When a sheet of Ge2NCl in Pmn21, #31 (1-layer) is calculated with rev-vdW-DF2, the mean distance to the nearest neighbour is 2.150 Å, the height between the outermost atoms is 7.692 Å, the lattice constant a is 3.360 Å and the lattice constant b is 4.200 Å.